DFT results

formula & symmetry & case & theory & remark & result \\
\hline
(110) Mg₃NiRh₂ surface & Cmmm & treated as non-magnetic & PBEsol & - & surface energy 1.8 J/m² \\
PbCu₂O₂ & C2/c & - & perturbation theory (r²SCAN) & - & electronic permittivity, as AMSET was given it 8.0 \\
Ca₂Mg₂CuP₃ & P6₃/mmc & - & r²SCAN+rVV10 & - & shear modulus 50 GPa; Young's modulus 122 GPa \\
La₃AgO₆ & P2/m & - & HSE06, on the structure from r²SCANh, of the electrons alone, at long wavelengths & - & refractive index in HSE06 2.169; birefringence in HSE06 0.341 \\
Sb₁₀S₃ & R-3m & - & r2SCAN & only rough, in a semimetal & ratio of the second-greatest to the greatest of the three principal plasma energies 1 \\
TbHI₂ & R3m & - & DD-r²SCANH & 4f levels left out & excess of the least direct gap over the band gap by DD-r2SCANH 0.35 eV \\
(102) Pd₈GaSn₂ surface & P4/mmm & - & r2SCAN & - & surface energy 1.4 J/m² \\
Li₂Er₂B₂TeO₁₀ & P2₁/c & - & r²SCAN with the gap of HSE06, with independent particles & - & film's extinction coefficient k at 193 nm 0.19; film's refractive index n at 193 nm 2.05 \\